non-crystalline InGaZnO₄, O atom (bonded to 2 In and 1 Ga; 3.11 Å from the defect) at an O vacancy holding one H (charge +1; as H on metal; the missing O was bonded to 1 In, 1 Ga and 2 Zn; nearest metals Ga at 2.0 Å, Zn at 2.2 Å, Zn at 2.4 Å, In at 3.0 Å and Ga at 3.1 Å)
functional: HSE06 on r2SCAN geometries
remark: such values missed their lab check; a learned potential made the glass
nuclear quadrupole coupling constant C_Q of ¹⁷O: 4.32 MHz

amorphous SiO₂ surface bearing 1.4 free OH groups per square nanometer, etch step (*O)2SiF2 + HF(g) → (*O)SiF3 + *OH (HF breaking the Si-O back bond, with a neighbouring group of the surface as the proton's relay; once the site has reacted with 1 HF), at the Si that starts bonded to F at 1.58, F at 1.58, O at 1.59 and O at 1.60 Å, whose 1.60 Å bond breaks, 1.45 nm² cell
functional: HSE06-D3(BJ)//r2SCAN+rVV10
remark: r2SCAN+rVV10 missed its lab check on barriers; one patch of a glass that a learned potential made; one site of one small amorphous model; other bonds change too; the surface is metastable, as it has a lower form
intrinsic activation barrier (referenced to the adsorbed reactants): 1.42 eV
E_TS (relative to separated reactants): 1.03 eV
overall E_a (max. rise from any state to a later state): 1.42 eV